First-principles data

| formula | symmetry | case | functional | remark | result |
|---|---|---|---|---|---|
| 3C-silicon carbide | No. 216 | Co<sub>Si</sub>, 3C polytype, charge 0, spin 1/2, about Cs symmetry, nucleus: Co with 4 C at 1.93 to 1.94 Å, part of the defect and with the most spin | r2SCAN on HSE06 geometries | transition-metal guests' couplings missed their lab check; the orbital term is left out, and may be large; in a test radical the isotropic part was over 25% off the all-electron value | one-third of the trace of the ⁵⁹Co hyperfine tensor -54.0 MHz; b(⁵⁹Co) (defined by A<sub>∥</sub> = a + 2b) 94.5 MHz |
| HfZrO4 | P21 | interstitial Pd, an ordered alloy | DD-RSH-CAM | the guest may have taken a host atom's site | nearest-neighbour Pd–O distance, charge state -2 2.39 angstrom |
| Hf<sub>0.25</sub>Zr<sub>0.75</sub>O<sub>2</sub> (Pca2₁) doped with Si at 3.12% of the cation sublattice | - | unstressed, one Zr<sub>24</sub>Hf<sub>7</sub>SiO<sub>64</sub> SQS, uniform polarization inversion, polar → tetragonal → reversed polar | HSE06 on r2SCAN+rVV10 geometries | - | calculated VBM–CBM gap (at the transition state) 5.69 eV |
| gas-phase ligand exchange Ir(acac)(cod) + AlCl3 → Ir(cod)Cl + Al(acac)Cl2 | - | acac: acetylacetonate, cod: 1,5-cyclooctadiene | ωB97M-V//ωB97X-D3(BJ) | not checked against measurements; a lower saddle may exist | 298 K enthalpy of the transition structure for elementary step 1 of 2 on the singlet PES relative to infinitely separated reactants -24.2 kJ/mol |